Q: What does mBEEF give for monoclinic dimolybdenum trisulfide (P21/m) (biaxially strained by +1.5% in the (001) plane) (remark: doubtful: the average over energy may be far from the value at the Fermi level itself, and can even change the other way)?
A: The density of states within about 0.2 eV of the Fermi level is 0.399 states/eV per atom.